Compound; Case; Theory; Remark; Distance from C to its nearest bonded N neighbour [angstrom]; Maximum C–N bond length [angstrom]; r(C-C) [angstrom]; Height along the surface normal, measured from the adsorbate-free slab's topmost heavy atom [angstrom]
α-cristobalite SiO2(101) slab with single (Q3) silanols at a coverage of 4.9 nm⁻²; "C atom (in C8H17CoN2; bonded to 2 N and C) of the adsorbed product of the step O-H* + Co(iPr-amd)2 → O-Co(iPr-amd)* + HiPr-amd (iPr-amd = N,N'-diisopropylacetamidinato), coverage = 0.61/nm2"; r2SCAN+rVV10; the product may have lower forms; 1.31; 1.35; 1.50; 2.9